First-principles data

- C6H14N4O4Te2 (P-1, #2), at a pressure of 0.5 GPa: r²SCAN+D3(BJ) (remark: without LO-TO splitting) highest optical phonon frequency at Γ 3544 cm⁻¹
- RhPtAl2 (P4/mmm): PET-OMat-S (machine-learned potential) (remark: without LO-TO splitting) highest optical phonon frequency at Γ 313 cm⁻¹
- Ru4W (I4/m, #87): HSE12s (remark: without LO-TO splitting) highest optical phonon frequency at Γ 250 cm⁻¹
- Cu2MoTi3 (P-3m1, #164): PET-OMat-S (machine-learned potential) (remark: without LO-TO splitting) highest optical phonon frequency at Γ 237 cm⁻¹